Calculated properties

Hf3InB4Bi (space group P3m1) by r²SCAN => modulus of rigidity 73 GPa, Young's modulus 174 GPa
BiPd5 (space group C2/m) by r²SCAN => modulus of rigidity 35 GPa, Young's modulus 97 GPa
Ca3O8P2 (space group P21/c) by r²SCAN => STH binding energy 1.20 eV, self-trapped hole level depth 2.87 eV, depth of the small hole polaron state localised on oxygen 2.87 eV
S3Se5TlV4 (space group Cm) by r²SCAN (remark: the magnetic order is undecided) => site magnetic moment (max.) 1.41 Bohr magnetons, magnetisation μ0M 0.18 T, absolute DOS spin polarization at EF 52 %, energy advantage of parallel spin alignment over the best alternative arrangement 0.0 meV per magnetic atom
B2Ba2C3Ca3N4 (space group Fmmm) by r²SCAN => E_f -0.91 eV per atom
Al2B2Mn3 (space group Cmmm) by r²SCAN => bulk modulus K 119 GPa
CoIrP4 (space group P21), (001) surface, no spin by r²SCAN (remark: may be polar) => γ_surf 1.45 J m-2
Ca2CsO6PdSb (space group C2/c) by r2SCAN+rVV10 => density ρ 5.33 g cm⁻³, energy above the lowest-energy combination of other phases 99 meV/atom, E_coh 4.76 eV per atom
AgPt2IrSe6 (space group P-31m) by HSE => calculated direct gap Eg^dir 0.78 eV
Ca15Zn4BeO20 (space group P1) by r2SCANh => calculated energy band gap 4.43 eV
(102)-oriented NiPtZn2 surface (space group P4/mmm), NM calculation by r²SCAN => γ_surf 1.54 J m-2
Cm3O (space group P6322) by r²SCAN => V/N 24.1 Å3/atom
C4MnNO5 (space group C2/c) by r2SCAN+rVV10 => bulk modulus K 11 GPa
Al3La4O10 (space group I4/mmm) by r²SCAN => modulus of rigidity 113 GPa, Young's modulus 284 GPa
GeMg2O4 (space group P4122) by r2SCANh => E_f -2.56 eV per atom
Al2O3 (space group C2/c) by r²SCAN => energy above the lowest-energy combination of other phases 32 meV/atom